Calculated properties

1. InGaZnO4 with an amorphous structure, O atom (bonded to 1 In, 2 Ga and 1 Zn; 3.18 Å from the defect) at an O vacancy holding one H (charge -1; as H on metal; the missing O was bonded to 2 In and 1 Zn; nearest metals In at 2.0 Å, In at 2.1 Å, Zn at 2.4 Å, Ga at 2.8 Å and Ga at 2.9 Å): LAK on r2SCAN geometries (remark: such values missed their lab check; a learned potential made the glass; metals trap two of the electrons, and in HSE06 such forms are almost never as stable as charge +1) electric quadrupole coupling constant C_Q of the O-17 nucleus -2.65 MHz